DFT results

HSE06 run on Ba1 Pt3 (space group R3̄m), -1.5% [112̄0] uniaxial strain (remark: without LO-TO splitting) finished: top zone-centre optical mode = 173 cm-1
r2SCAN run on O4 Tl3 V1 (space group Imm2), +1.5% [100] uniaxial strain (remark: without LO-TO splitting) finished: top zone-centre optical mode = 831 cm-1
PET-OMat-S+D3(BJ) (machine-learned potential) run on CaMn2O8 (space group P-3m1) (remark: without LO-TO splitting) finished: top zone-centre optical mode = 1005 cm-1
PBEsol run on Ca1 Mn2 P2 (space group P3̄m1) (remark: without LO-TO splitting) finished: top zone-centre optical mode = 406 cm-1
PBEsol run on Zr2Nb5 (space group R-3m) (remark: without LO-TO splitting) finished: top zone-centre optical mode = 184 cm-1
HSE06 run on C1 Mg1 Zr3 (space group Pm3̄m) (remark: without LO-TO splitting) finished: top zone-centre optical mode = 582 cm-1
r2SCAN run on GaAl4N5 (space group I4/m) (remark: without LO-TO splitting) finished: top zone-centre optical mode = 718 cm-1
EAM (force field) run on Ni1 Ta1 (space group P4/nmm), (001) plane strained biaxially by -0.75% (remark: without LO-TO splitting) finished: top zone-centre optical mode = 236 cm-1